Computed values

LaAgHf2O6 (space group Pmn2_1), N_{O} (site 3 of 4), sublattice concentration 1/24 by PBE => net spin moment of the cell 1 μB, largest spin moment on one atom 0.372 μB
GaAl2N3 (space group P-3m1), neutral N interstitial, 24-atom cell by LDA => net spin moment of the cell 1 μB, largest spin moment on one atom 0.115 μB